Compound, Symmetry, Functional, Remark, Result, experimental value
PrPdAl, P-62m, r²SCAN, 4f moments left out, net moment 0.00 μB/atom, -
Li4Sr2MgSi2N6, C2/m, r²SCAN, -, lattice thermal conductivity along a at 300 K by the Boltzmann equation in r2SCAN 2.89 W/(m K); lattice thermal conductivity along b at 300 K by the Boltzmann equation in r2SCAN 2.28 W/(m K); lattice thermal conductivity along c at 300 K by the Boltzmann equation in r2SCAN 2.91 W/(m K); free path beyond which half of the heat is carried at 300 K by the Boltzmann equation in r2SCAN 11.7 nm; mean lattice thermal conductivity with one isotope of each element at 300 K by the Boltzmann equation in r2SCAN 2.77 W/(m K); share of the heat-carrying phonons' scattering that is by four-phonon collisions at 300 K by the Boltzmann equation in r2SCAN 13.0 %, -
yttrium iron silicide YFe10Si2, Immm, r²SCAN, -, largest atomic moment 2.85 μB; magnetisation 1.68 T; size of the spin polarisation at Fermi level 32 %; lead of parallel spins over the best other order 169 meV per magnetic atom, "YFe10Si2 (ThMn12 type, I4/mmm): saturation moment per atom = 1.004 μB (293 K)"
sodium tin telluride NaSn3Te4, Cmmm, r2SCAN+rVV10, -, shear modulus 20 GPa; Young's modulus 53 GPa, -
scandium gallium antimonide Sc10Ga3Sb3, P-62m, r²SCAN, -, bulk modulus 80 GPa, -
Ba2TmCu3O7, Pmmm, r²SCAN, 4f moments left out, largest atomic moment 0.42 μB; magnetisation 0.00 T; size of the spin polarisation at Fermi level 0.00 %; lead of parallel spins over the best other order -20 meV per magnetic atom, -
cubic pyrochlore scandium pyrogermanate, -, r2SCAN0, -, computed band gap 6.78 eV, -
ZrOTe, P4/nmm, r2SCAN+rVV10, -, bulk modulus 56 GPa, -